- InGaZnO4 (space group P2/m), Ir on Ga's site, with its cations ordered, net spin 1 μB at charge +1 and 2 μB at charge 0: r²SCAN + one-dimensional multiphonon theory with HSE06 coupling (remark: other routes probably dominate; depends on where the coupling is taken; such values missed their lab check badly, and real capture can be far faster) direct multiphonon capture cross-section at 300 K (hole capture at charge 0) 7.3e-17 cm²
- reaction RhCp(CO)2(g) + 15/2 H2(g) → Rh(s) + 2 CO(g) + 5 CH4(g): RPBE//rev-vdW-DF2 (remark: this method missed its lab check, putting depositions too far uphill) electronic reaction energy -5.15 eV, reaction free energy with each gas at 1 bar (200 °C) -3.60 eV, reaction free energy with each gas at 1 bar (300 °C) -3.49 eV, reaction free energy with each gas at 1 bar (400 °C) -3.36 eV
- C-doped monoclinic Hf<sub>0.5</sub>Zr<sub>0.5</sub>O<sub>2</sub> (P21/c) with 12.5% of cation sites substituted, zero stress, one Hf<sub>14</sub>Zr<sub>14</sub>C<sub>4</sub>O<sub>64</sub> special quasirandom structure (SQS): r²SCAN+rVV10 mean Bader charge of C 2.39 e, mean Bader charge of Hf 2.71 e, mean Bader charge of Zr 2.67 e, mean Bader charge of O -1.33 e
- amorphous indium gallium oxide with an atomic In:Ga ratio of 1:1, O atom (neighbours Ga at 2.06 Å (which has 4 O), In at 2.12 Å (6 O), In at 2.27 Å (5 O), In at 2.29 Å (7 O); 3.04 Å from the defect) at an O vacancy (charge +1; the missing O was bonded to 1 In and 2 Ga; nearest metals Ga at 1.7 Å, Ga at 1.8 Å, In at 2.5 Å, In at 3.5 Å and In at 3.8 Å): HSE06 on r²SCAN geometries (remark: a learned potential made the glass; this form is never the stable one in HSE06) net s spin on the atom (in its PAW sphere) 0.005 electrons, net p spin on the atom (in its PAW sphere) 0.050 electrons
- unmodified (001) face of monoclinic-phase HfO<sub>2</sub>, etch step ClF3(g) → ClF (near the surface, with no covalent bond to it) + F (on 1 Hf and 1 O) + F (on 2 Hf) (ClF3 breaking its Cl-F bond), 1.06 nm² supercell: r²SCAN+rVV10 (remark: not checked against measurements; no saddle was found; the surface is metastable, as it has a lower form) activation barrier (from the start of the path) 0.00 eV
- electron-impact polar dissociation of Ni(NH<sub>3</sub>) gas to Ni⁻ + NH<sub>3</sub>⁺: B2GP-PLYP-D3(BJ)//ωB97X-D3(BJ) (remark: not checked against measurements; a ground state's spin is unsure) thermochemical threshold energy at 0 K 9.72 eV
- HfN (space group Fm-3m), under [100] uniaxial tensile stress: r²SCAN distance between the Hf-N neighbours that the load stretches most (at 0% tensile strain) 2.261 Å, distance between the Hf-N neighbours that the load stretches most (at 1% tensile strain) 2.284 Å, distance between the Hf-N neighbours that the load stretches most (at 2.5% tensile strain) 2.318 Å, distance between the Hf-N neighbours that the load stretches most (at 5% tensile strain) 2.374 Å, distance between the Hf-N neighbours that the load stretches most (at 7.5% tensile strain) 2.431 Å
- the aqueous cleavage of the Si-N bond of Si(CH2SiH3)(OH)2-NHSiH3 (a cluster model of SiCN) by water, 3 further explicit waters, in pure water, direct path with no adduct: ωB97M-V/SMD//B3LYP-D4 (remark: this method missed its lab check) Gibbs energy of the reactant complex relative to the separated reactants (25 °C) 13.8 kJ/mol, Gibbs energy of the transition state relative to the separated reactants (Si-O forms, Si-N breaks and 3 H transfers, 25 °C) 94.2 kJ/mol, Gibbs energy of the product complex relative to the separated reactants (25 °C) -19.3 kJ/mol